According to r2SCAN meta-GGA, orthorhombic CaMgLa2O5 [Immm, #71] (remark: doubtful) has a conduction-band effective mass of 1.19 m0.